PBEsol+D3(BJ) predicts that Sn2GeSi3N8 (Pm) (remark: doubtful: it includes the strain energy of another functional's geometry) has a formation energy per atom of -0.59 eV per atom.